First-principles data

polar orthorhombic HfO2 (space group Pca2_1) with 6.25% of the cations replaced by Al and 3.12% of the anions replaced by H, zero stress, one Hf30Al2O62H2 special quasirandom structure (SQS)
functional: hybrid DFT (HSE06)
mean static permittivity (at fixed strain): 21.0
static permittivity along the long axis a (at fixed strain): 18.1
static permittivity along b (at fixed strain): 22.7
static permittivity along the polar axis c (at fixed strain): 22.2

perovskite PbTiO3, (110) film at 0% biaxial strain, space group P1, pseudocubic axes a ≤ b, single domain at 0 K and fixed strain
functional: r2SCAN+rVV10 with PBEsol's Born charges and ε∞
remark: this method missed its lab check; the cell is polar, so this may be a frozen ferroelectric's response
mean static permittivity: 184
static permittivity normal to the film: 80.9
static permittivity along a: 116
static permittivity along b: 42.5
static permittivity along c: 395

rutile-phase TiO2 doped substitutionally with 1 In in place of Ti and interstitially with 1 Li per 16 formula units, stress-free P1 phase, most stable arrangement tested, ideal rutile frame with a ≤ b, single-domain state at fixed strain and 0 K
functional: DFT-PBEsol
remark: the same calculation in r2SCAN+rVV10 missed its lab check; the rutile cell can't hold a distortion that may lower it; undoped rutile TiO2 comes out much too soft
mean static permittivity: 175
static permittivity along a: 150
static permittivity along b: 156
static permittivity along c: 217

polar Pca2₁ phase of Hf0.75Zr0.25O2 with 3.12 cat.% Ge, zero stress, one Hf23Zr8GeO64 special quasirandom structure (SQS)
functional: DFT (r2SCAN)
mean static permittivity (at fixed strain): 23.1
static permittivity along the long axis a (at fixed strain): 19.7
static permittivity along b (at fixed strain): 25.5
static permittivity along the polar axis c (at fixed strain): 24.2

Li-doped tetragonal (P42/nmc) Hf0.5Zr0.5O2 with Li on 6.25% of cation sites and compensating vacancies on 4.69% of O sites, zero stress, one Hf15Zr15Li2O61 special quasirandom structure (SQS)
functional: r2SCAN+rVV10
remark: this method missed its lab check; the tetragonal cell is distorted, and is tetragonal only on average; the cell is held, and may deform if free; nearer to cubic than to tetragonal
mean static permittivity (at fixed strain): 36.7
lowest principal static permittivity (at fixed strain): 30.3
middle principal static permittivity (at fixed strain): 34.7
highest principal static permittivity (at fixed strain): 45.0

HfO2:Sc,V (3.12 and 3.12 cat%, respectively) in the monoclinic P21/c phase, zero stress, one Hf30ScVO64 special quasirandom structure (SQS)
functional: DFT-PBEsol
mean static permittivity (at fixed strain): 19.8
lowest principal static permittivity (at fixed strain): 15.6
middle principal static permittivity (at fixed strain): 20.7
highest principal static permittivity (at fixed strain): 22.9

Ga-doped tetragonal (P42/nmc) Hf0.75Zr0.25O2 with Ga on 12.5% of cation sites and compensating vacancies on 3.12% of O sites, zero stress, one Hf21Zr7Ga4O62 special quasirandom structure (SQS)
functional: hybrid DFT (HSE06)
remark: the same calculation in r2SCAN+rVV10 missed its lab check; the tetragonal cell is distorted, and is tetragonal only on average
mean static permittivity (at fixed strain): 25.4
lowest principal static permittivity (at fixed strain): 21.5
middle principal static permittivity (at fixed strain): 25.5
highest principal static permittivity (at fixed strain): 29.4

t-phase ZrO2 (space group P42/nmc) with 12.5 cation% Sc and 6.25 cation% Mo, zero stress, one Zr26Sc4Mo2O64 special quasirandom structure (SQS)
functional: DFT (LDA)
remark: the same calculation in r2SCAN+rVV10 missed its lab check
mean static permittivity (at fixed strain): 33.7
lowest principal static permittivity (at fixed strain): 26.6
middle principal static permittivity (at fixed strain): 33.6
highest principal static permittivity (at fixed strain): 40.9

Sr5Ti4O13 in the Ruddlesden-Popper structure with 4 substitutional Pb on the Sr sublattice per 2-formula-unit cell, most stable ordering found, relaxed to zero stress, space group P-1, a ≤ b in the undistorted Ruddlesden-Popper cell, single domain at 0 K, clamped lattice
functional: r2SCAN+rVV10 with PBEsol's Born charges and ε∞
remark: this method missed its lab check
mean static permittivity: 129
static permittivity along a: 212
static permittivity along b: 50.2
static permittivity along c: 123

polar orthorhombic (Pca21) Hf0.5Zr0.5O2 with Sn on 6.25% of the cation sites, (111) film at -2% biaxial strain, one quasi-random Hf15Zr15Sn2O64 cell
functional: DFT (LDA)
remark: not checked against measurements
mean static permittivity (at fixed strain): 21.4
static permittivity normal to the film (at fixed strain): 22.5
mean optical permittivity: 5.33
static permittivity along the long axis a (at fixed strain): 18.9
static permittivity along b (at fixed strain): 22.8
static permittivity along the polar axis c (at fixed strain): 22.4

(111) superlattice composed of the perovskites CaTiO3 and CaZrO3, 2 and 2 cation planes in turn, stress-free, space group Pc, pseudocubic axes a ≤ b ≤ c, single domain at 0 K and fixed strain
functional: r2SCAN+rVV10 with PBEsol's Born charges and ε∞
remark: this method missed its lab check; r2SCAN+rVV10 overestimates undoped CaTiO3's permittivity
mean static permittivity: 81.9
static permittivity normal to the layers: 67.0
static permittivity along a: 90.2
static permittivity along b: 77.8
static permittivity along c: 77.8

tetragonal (P42/nmc) ZrO2 with Al on 3.12% of the cation sites and V on 3.12% of the cation sites, stress-free, one quasi-random Zr30AlVO64 cell
functional: hybrid DFT (HSE06)
remark: the same calculation in r2SCAN+rVV10 missed its lab check
mean static permittivity (at fixed strain): 47.8
lowest principal static permittivity (at fixed strain): 19.9
middle principal static permittivity (at fixed strain): 56.8
highest principal static permittivity (at fixed strain): 66.6

HfO2 (polar orthorhombic, No. 29) doped with Ga and V on 9.38% and 9.38% of the cation sites respectively, zero stress, one Hf26Ga3V3O64 special quasirandom structure (SQS)
functional: DFT (LDA)
mean static permittivity (at fixed strain): 30.9
static permittivity along the long axis a (at fixed strain): 27.3
static permittivity along b (at fixed strain): 32.2
static permittivity along the polar axis c (at fixed strain): 33.3

a (101) superlattice of rutile TiO2 and HfO2, 3 and 1 cation planes in turn, stress-free, space group Pc, the ideal rutile cell's axes, single domain at 0 K and fixed strain
functional: DFT-PBEsol
remark: the same calculation in r2SCAN+rVV10 missed its lab check; the rutile cell can't hold a distortion that may lower it; functionals disagree on whether it's polar; the cell is polar, so this may be a frozen ferroelectric's response; undoped rutile TiO2 comes out much too soft
mean static permittivity: 145
static permittivity normal to the layers: 114
static permittivity along a: 135
static permittivity along b: 149
static permittivity along c: 150

monoclinic ZrO2, space group P21/c, doped with europium (6.25% of cation sites) and containing 1.56% compensating oxygen vacancies, zero stress, one Zr30Eu2O63 special quasirandom structure (SQS)
functional: r2SCAN+rVV10
mean static permittivity (at fixed strain): 19.5
lowest principal static permittivity (at fixed strain): 16.4
middle principal static permittivity (at fixed strain): 20.2
highest principal static permittivity (at fixed strain): 22.0

HfO2 (polar orthorhombic Pca2₁) doped with Pr on 18.8% of the cation sublattice and charge-balanced by vacancies on 4.69% of O sites, zero stress, one Hf26Pr6O61 special quasirandom structure (SQS)
functional: DFT-PBEsol
remark: the polar phase is strongly distorted
mean static permittivity (at fixed strain): 24.5
static permittivity along the long axis a (at fixed strain): 23.1
static permittivity along b (at fixed strain): 25.4
static permittivity along the polar axis c (at fixed strain): 25.1

monoclinic ZrO2, space group P21/c, doped with terbium (18.8% of cation sites) and containing 4.69% compensating oxygen vacancies, zero stress, one Zr26Tb6O61 special quasirandom structure (SQS)
functional: r2SCAN+rVV10
mean static permittivity (at fixed strain): 19.0
lowest principal static permittivity (at fixed strain): 16.7
middle principal static permittivity (at fixed strain): 19.6
highest principal static permittivity (at fixed strain): 20.6

Hf0.25Zr0.75O2 (polar orthorhombic Pca2₁) doped with Ba on 3.12% of the cation sublattice and charge-balanced by vacancies on 1.56% of O sites, zero stress, one Zr24Hf7BaO63 special quasirandom structure (SQS)
functional: DFT (LDA)
mean static permittivity (at fixed strain): 24.1
static permittivity along the long axis a (at fixed strain): 21.2
static permittivity along b (at fixed strain): 25.5
static permittivity along the polar axis c (at fixed strain): 25.6

polar orthorhombic ZrO2 (space group Pca2_1) with 3.12% of the cations replaced by V and 1.56% of the anions replaced by N, zero stress, one Zr31VO63N special quasirandom structure (SQS)
functional: DFT-PBEsol
mean static permittivity (at fixed strain): 27.4
static permittivity along the long axis a (at fixed strain): 23.3
static permittivity along b (at fixed strain): 29.9
static permittivity along the polar axis c (at fixed strain): 29.2

perovskite BaZrO3 with 1 Ga for Zr and 1 F for O in 8 formula units, lowest arrangement found, stress-free, space group P1, pseudocubic axes a ≤ b ≤ c, single domain at 0 K and fixed strain
functional: DFT (LDA)
remark: the same calculation in r2SCAN+rVV10 missed its lab check; functionals disagree on whether it's polar; the cell is polar, so this may be a frozen ferroelectric's response; its symmetry isn't settled
mean static permittivity: 41.9
static permittivity along a: 40.2
static permittivity along b: 40.0
static permittivity along c: 45.5

tetragonal P42/nmc Hf0.5Zr0.5O2 co-doped with La on 6.25% of cation sites and H on 3.12% of anion sites, zero stress, one Hf15Zr15La2O62H2 special quasirandom structure (SQS)
functional: DFT (LDA)
remark: the same calculation in r2SCAN+rVV10 missed its lab check; linear only in small fields
mean static permittivity (at fixed strain): 43.7
lowest principal static permittivity (at fixed strain): 22.5
middle principal static permittivity (at fixed strain): 50.6
highest principal static permittivity (at fixed strain): 58.1

baddeleyite-type (P21/c) Hf0.5Zr0.5O2 with Sr substituting 3.12% of the cations, dopant-compensating vacancies on 1.56% of the O sites and additional uncompensated vacancies on 3.12% of the O sites, zero stress, one Zr16Hf15SrO61 special quasirandom structure (SQS)
functional: hybrid DFT (HSE06)
remark: not checked against measurements
mean static permittivity (at fixed strain): 18.5
mean optical permittivity: 4.73
lowest principal static permittivity (at fixed strain): 15.6
middle principal static permittivity (at fixed strain): 19.2
highest principal static permittivity (at fixed strain): 20.6

Hf0.5Zr0.5O2:Zn,W (6.25 and 6.25 cat%, respectively) in the monoclinic P21/c phase, zero stress, one Hf14Zr14Zn2W2O64 special quasirandom structure (SQS)
functional: hybrid DFT (HSE06)
mean static permittivity (at fixed strain): 19.8
lowest principal static permittivity (at fixed strain): 16.5
middle principal static permittivity (at fixed strain): 20.8
highest principal static permittivity (at fixed strain): 22.1

BaZrO3 (perovskite, 8 f.u.) with 1 La-for-Ba and 1 Na-for-Ba substitutions, lowest-energy arrangement among those sampled, no residual stress, space group P-4m2, pseudocubic axes a ≤ b ≤ c, single domain, 0 K, constant-strain conditions
functional: r2SCAN+rVV10 with PBEsol's Born charges and ε∞
remark: this method missed its lab check
mean static permittivity: 50.9
static permittivity along a: 45.9
static permittivity along b: 45.9
static permittivity along c: 61.0